Calculated properties

When CrP2Se6 (R3, #146) (biaxial ε∥ = +3%, (0001) plane) is calculated with rev-vdW-DF2, the electronic density of states near the Fermi level (within about 0.2 eV) is 0.482 states/eV per atom, the spin polarization around the Fermi energy is 95.21 %, the largest local magnetic moment (spin contribution) is 2.404 μ_B, the elastic strain energy is 9.839 meV per atom and the average of the two in-plane principal stresses (tension taken as positive) is 2.093 GPa.
When Ti2Rh4Ni2B (I4/mmm, #139) (uniaxial strain ∥ [110]: +2%) is calculated with DFT (LDA), the electronic density of states near the Fermi level (within about 0.2 eV) is 0.662 states/eV per atom.
We ran DFT-r2SCAN on Pt7Pb (Fm-3m, #225) (biaxial ε∥ = +2%, (110) plane) (remark: doubtful: the average over energy may be far from the value at the Fermi level itself, and can even change the other way) and found that its electronic density of states near the Fermi level (within about 0.2 eV) is 1.107 states/eV per atom.
When Al3NbMo4 (P4/mmm, #123) (biaxial ε∥ = -0.5%, (100) plane) is calculated with DFT-r2SCAN, the electronic density of states near the Fermi level (within about 0.2 eV) is 0.557 states/eV per atom, the elastic strain energy is 1.187 meV per atom and the average of the two in-plane principal stresses (tension taken as positive) is -2.145 GPa.
We ran DFT-PBEsol on MoWTiHf2N5 (Imm2, #44) and found that its electronic density of states near the Fermi level (within about 0.2 eV) is 0.361 states/eV per atom.
We ran DFT-PBEsol on AgZn5 (Cmmm, #65) (biaxial ε∥ = +2.4%, (001) plane) and found that its electronic density of states near the Fermi level (within about 0.2 eV) is 0.282 states/eV per atom and its average of the two in-plane principal stresses (tension taken as positive) is 1.592 GPa.
When W4CoAl3 (Cm, #8) is calculated with HISS, the electronic density of states near the Fermi level (within about 0.2 eV) is 0.314 states/eV per atom, the spin polarization around the Fermi energy is -5.47 % and the largest local magnetic moment (spin contribution) is 1.968 μ_B.
We ran OFR2 on Mo2RhNi (P4/mmm) and found that its electronic density of states near the Fermi level (within about 0.2 eV) is 0.884 states/eV per atom and its avg. Fermi velocity vF is 3.927 10⁵ m/s.
When LaLuSbBi (R3m) is calculated with rSCAN, the electronic density of states near the Fermi level (within about 0.2 eV) is 0.120 states/eV per atom.
We ran WC on Cd3In (Pm-3m, #221) (biaxial ε∥ = +1.6%, (001) plane) and found that its electronic density of states near the Fermi level (within about 0.2 eV) is 0.367 states/eV per atom, its avg. Fermi velocity vF is 13.42 10⁵ m/s and its average of the two in-plane principal stresses (tension taken as positive) is 1.455 GPa.
We ran TASK on Co2PtNi3 (P3m1) (-1.2% biaxial strain in the (0001) plane) and found that its electronic density of states near the Fermi level (within about 0.2 eV) is 1.032 states/eV per atom, its spin polarization around the Fermi energy is -75.31 % and its largest local magnetic moment (spin contribution) is 2.020 μ_B.
We ran DFT-r2SCAN on UCoGe (P63/mmc, #194) and found that its electronic density of states near the Fermi level (within about 0.2 eV) is 0.760 states/eV per atom, its spin polarization around the Fermi energy is 47.37 % and its largest local magnetic moment (spin contribution) is 1.533 μ_B.
When W2ReSSe5 (Cm, #8) (biaxial ε∥ = -3%, (001) plane) is calculated with mBEEF, the electronic density of states near the Fermi level (within about 0.2 eV) is 0.346 states/eV per atom.
When CuGeAsSe (R3m, #160) is calculated with DFT-PBEsol, the electronic density of states near the Fermi level (within about 0.2 eV) is 0.167 states/eV per atom and the avg. Fermi velocity vF is 4.343 10⁵ m/s.
When SrMoO3 (Imma, #74) is calculated with DFT-PBEsol (remark: doubtful), the electronic density of states near the Fermi level (within about 0.2 eV) is 0.385 states/eV per atom.
When ZnInPO (Pmc21, #26) (uniaxial strain ∥ [100]: -2.25%) is calculated with DFT-r2SCAN, the electronic density of states near the Fermi level (within about 0.2 eV) is 0.053 states/eV per atom, the elastic strain energy is 3.199 meV per atom and the uniaxial normal stress (compression negative) is -2.530 GPa.